Simulation summary

* reaction MoHCp2* → MoH(Cp)* + (Cp)* on Mo/Si-terminated tetragonal MoSi2(110): r²SCAN+rVV10//rev-vdW-DF2 (remark: this method puts whole depositions too far uphill) ΔE_rxn (species adsorbed separately) -0.86 eV
* Mo(110) slab with a p(2×1) array of O adatoms in threefold-coordinated hollows (½ monolayer), C atom (in C3H8N; bonded to 3 H and N) of reacted Zr(NEtMe)4 (split into C9H24N3Zr (on Mo and O) and C3H8N (on Mo)), at a coverage of 0.55/nm²: r²SCAN on r²SCAN+rVV10 geometries (remark: other products may be lower) ground-state QTAIM charge of C 0.29 e, final-state partial charge on C from Bader analysis, including the charge of the core hole -0.80 e, ΔN_Bader of the adsorbate (core-hole state minus ground state, overestimates charge transfer) 0.51